| compound | symmetry | system | functional | remark | static dielectric constant ε0 | measured |
|---|---|---|---|---|---|---|
| CsKIn2Cl6 | R3 | - | r2SCAN+D3(BJ)-ATM | - | 10.6 | - |
| Lu2VAsO8 | I-4m2 | - | r2SCAN+D3(BJ)-ATM | - | 10.3 | - |
| cubic pyrochlore calcium pyrotantalate | - | - | PBEsol | doubtful: two programs disagree under PBEsol | 62.7 | Ca2Ta2O7 (monoclinic weberite polytype): static permittivity = 22.6 (ceramic, microwave frequency, corrected for porosity) |
| Cu2InGaO4 | P2/m | - | PBEsol | doubtful | 9.9 | - |
| MgZn5O6 | P-3m1 | - | r2SCAN+D3(BJ)-ATM | - | 20.2 | - |
| Mg2AgInSe4 | I-42m | under an applied pressure of 4 GPa | r2SCAN | - | 7.8 | - |
| Lu4O4H3F | Pm | - | PBEsol | - | 14.5 | - |
| SrMgAsO4F | C2/c | - | r2SCAN | - | 9.3 | - |
| ordered Si0.75Ge0.25O2 | Pmmm | - | r2SCAN+D3(BJ) | - | 11.2 | - |
| Li3VS2Se2 | Cmm2 | - | PBEsol | - | 4.5 | - |
| K4ZnSb2 | R-3m | (10-10)-plane biaxial strain: +2% | r2SCAN | doubtful | 8.2 | - |
| CsMg4PAs2 | P4/mmm | under an applied pressure of 4.5 GPa | PBEsol | doubtful | 12.3 | - |
| zirconium germanate | Cmmm | - | PBEsol | - | 24.4 | - |
| Ag3SeF | R3 | cell parameters taken from Ag3SF | PBEsol | doubtful | 13.9 | - |
| SrCa3O4 | P-43m | - | PBEsol | - | 7.2 | - |
| Ba2CdO3 | C2/c | cell parameters taken from Ba2ZnO3 | PBEsol | - | 18.8 | - |